Calculated properties

formula  symmetry  system  functional  result
Mg2Co10As3P  C2, #5  -  PBEsol+DMFT  long-time d-shell moment in the paramagnet (maximum over sites) 0.725 μB; largest instantaneous d-shell magnetic moment 1.537 μB; m*/m_band 1.820
NiPtSi2  Pmc21, #26  in the IrPtSi2 lattice  r2SCAN meta-GGA  incompressibility 117 GPa